First-principles data

When gas-phase bond cleavage in C2H5F⁺ yielding neutral H and a rearranged isomer of CH2FCH2⁺ (parent molecule: fluoroethane) is calculated with ωB97M-V//ωB97X-D3(BJ) (remark: not checked against measurements), the dissociation energy at 0 K is 0.61 eV.

We ran ωB97M-V//ωB97X-D3(BJ) on CuF(NH2)⁺ → NH2⁺ + CuF (gas phase) (remark: not checked against measurements; the double hybrid and the other functionals disagree; a ground state's spin is unsure) and found that its dissociation energy at 0 K is 3.82 eV.

We ran ωB97M-V//ωB97X-D3(BJ) on the gas-phase dissociation GeCl3(OPh)⁺ → GeCl2(OPh)⁺ + Cl (remark: not checked against measurements) and found that its dissociation energy at 0 K is 3.52 eV.

When the reaction SiF(NCO)⁺(g) → Si(NCO)(g) + F⁺(g) is calculated with ωB97M-V//ωB97X-D3(BJ) (remark: not checked against measurements), the dissociation energy at 0 K is 14.00 eV.

When the unimolecular decomposition Mn(O2CH)2⁻ → O2CH + Mn(O2CH)⁻ in vacuum is calculated with ωB97M-V//ωB97X-D3(BJ) (remark: not checked against measurements; a ground state's spin is unsure), the dissociation energy at 0 K is 4.45 eV.

We ran ωB97M-V//ωB97X-D3(BJ) on the gas-phase dissociation AlF(NH2)2⁺ → Al(NH2)2 + F⁺ (remark: not checked against measurements) and found that its dissociation energy at 0 K is 14.83 eV.

When the gas-phase dissociation In(C5Me5)Me2⁺ → In(C5Me5)Me + CH3⁺ is calculated with ωB97M-V//ωB97X-D3(BJ) (remark: not checked against measurements), the dissociation energy at 0 K is 5.72 eV.

We ran ωB97M-V//ωB97X-D3(BJ) on the gas-phase dissociation InMe2(O2CH)⁻ (rearranged) → InMe(O2CH) + CH3⁻ (remark: not checked against measurements) and found that its dissociation energy at 0 K is 3.11 eV.

We ran ωB97M-V//ωB97X-D3(BJ) on the gas-phase dissociation SnMe3(CH2Ph)⁻ → SnMe3 + CH2Ph⁻ (remark: not checked against measurements; the ion is at best metastable) and found that its dissociation energy at 0 K is 1.23 eV.

We ran ωB97M-V//ωB97X-D3(BJ) on the gas-phase dissociation Mo(iPr)F5⁺ (in loosely held pieces) → MoF5 + iPr⁺ (remark: not checked against measurements; DFT may falsely share the charge between the ion's pieces) and found that its dissociation energy at 0 K is 0.51 eV.

When the gas-phase dissociation ZrCl4(py)⁺ → ZrCl4 + pyridine⁺ (py: pyridine) is calculated with ωB97M-V//ωB97X-D3(BJ) (remark: not checked against measurements), the dissociation energy at 0 K is 0.57 eV.

When the gas-phase dissociation AlMe(OH)2⁺ → Al(OH)2 + CH3⁺ is calculated with ωB97M-V//ωB97X-D3(BJ) (remark: not checked against measurements), the dissociation energy at 0 K is 3.68 eV.

We ran ωB97M-V//ωB97X-D3(BJ) on the unimolecular decomposition AlCl2(NiPr2)⁻ → Cl⁻ + AlCl(NiPr2) in vacuum (remark: not checked against measurements) and found that its dissociation energy at 0 K is 2.20 eV.

We ran ωB97M-V//ωB97X-D3(BJ) on the gas-phase dissociation Ni(CO)(PF3)⁻ → Ni(PF3)⁻ + CO (remark: not checked against measurements; the double hybrid and the other functionals disagree) and found that its dissociation energy at 0 K is 1.65 eV.

When the gas-phase dissociation GaMe(NH3)⁺ → GaMe⁺ + NH3 is calculated with ωB97M-V//ωB97X-D3(BJ) (remark: not checked against measurements), the dissociation energy at 0 K is 1.43 eV.

We ran ωB97M-V//ωB97X-D3(BJ) on the gas-phase dissociation InF3(thf)⁻ (in loosely held pieces) → InF2(thf) + F⁻ (thf: tetrahydrofuran) (remark: not checked against measurements) and found that its dissociation energy at 0 K is 2.92 eV.

When the reaction BI2⁺(g) → BI(g) + I⁺(g) is calculated with ωB97M-V//ωB97X-D3(BJ) (remark: not checked against measurements), the dissociation energy at 0 K is 5.57 eV.

When the gas-phase dissociation TeH(NMe2)⁻ (in loosely held pieces) → TeH + NMe2⁻ is calculated with ωB97M-V//ωB97X-D3(BJ) (remark: not checked against measurements), the dissociation energy at 0 K is 1.82 eV.

When the gas-phase dissociation GeH3(OtBu)⁺ → GeH2(OtBu) + H⁺ is calculated with ωB97M-V//ωB97X-D3(BJ) (remark: not checked against measurements), the dissociation energy at 0 K is 7.87 eV.

We ran ωB97M-V//ωB97X-D3(BJ) on the gas-phase dissociation CF2=CFCH=CH2⁻ → C2F3 + C2H3⁻ (parent molecule: 1,1,2-trifluoro-1,3-butadiene) (remark: not checked against measurements) and found that its dissociation energy at 0 K is 4.69 eV.

We ran ωB97M-V//ωB97X-D3(BJ) on the gas-phase dissociation InCl2(StBu)⁺ → InCl2 + StBu⁺ (rearranged) (remark: not checked against measurements) and found that its dissociation energy at 0 K is 0.31 eV.

When the gas-phase dissociation CuF(vtms)⁺ (rearranged) → Cu(vtms) + F⁺ (vtms: vinyltrimethylsilane) is calculated with ωB97M-V//ωB97X-D3(BJ) (remark: not checked against measurements; the double hybrid and the other functionals disagree), the dissociation energy at 0 K is 14.48 eV.

We ran ωB97M-V//ωB97X-D3(BJ) on the reaction FeH(CO)2⁺(g) → Fe(CO)2(g) + H⁺(g) (remark: not checked against measurements; the double hybrid and the other functionals disagree; a ground state's spin is unsure; a structure keeps a stray imaginary mode) and found that its dissociation energy at 0 K is 8.61 eV.

When the unimolecular decomposition BOF2⁻ → O⁻ + BF2 in vacuum is calculated with ωB97M-V//ωB97X-D3(BJ) (remark: not checked against measurements), the dissociation energy at 0 K is 7.98 eV.

We ran ωB97M-V//ωB97X-D3(BJ) on the SbH2⁺ + I dissociation pathway of isolated SbH2I⁺ (remark: not checked against measurements) and found that its dissociation energy at 0 K is 1.53 eV.

We ran ωB97M-V//ωB97X-D3(BJ) on the gas-phase dissociation SOI2⁺ (rearranged) → SOI + I⁺ (remark: not checked against measurements) and found that its dissociation energy at 0 K is 1.90 eV.

We ran ωB97M-V//ωB97X-D3(BJ) on the gas-phase dissociation TaO(OMe)3⁺ → Ta(OMe)3 + O⁺ (remark: not checked against measurements) and found that its dissociation energy at 0 K is 12.24 eV.

When the CrOBr2⁺ + Br dissociation pathway of isolated CrOBr3⁺ is calculated with ωB97M-V//ωB97X-D3(BJ) (remark: not checked against measurements; unsure, as CCSD(T) disagrees; the double hybrid and the other functionals disagree; a ground state's spin is unsure; spin-contaminated), the dissociation energy at 0 K is 1.81 eV.

We ran ωB97M-V//ωB97X-D3(BJ) on the gas-phase dissociation HfCl3(OtBu)⁻ → HfCl2(OtBu) + Cl⁻ (remark: not checked against measurements) and found that its dissociation energy at 0 K is 2.35 eV.

We ran ωB97M-V//ωB97X-D3(BJ) on the gas-phase dissociation TaCl4(acac)⁻ → TaCl3(acac) + Cl⁻ (acac: acetylacetonato) (remark: not checked against measurements) and found that its dissociation energy at 0 K is 2.51 eV.

We ran ωB97M-V//ωB97X-D3(BJ) on F atom loss from gas-phase RhF2⁻ to give RhF⁻ (remark: not checked against measurements; a ground state's spin is unsure) and found that its dissociation energy at 0 K is 5.74 eV.

We ran ωB97M-V//ωB97X-D3(BJ) on the IrClBr2⁺ + Br dissociation pathway of isolated IrClBr3⁺ (remark: not checked against measurements; a ground state's spin is unsure) and found that its dissociation energy at 0 K is 2.03 eV.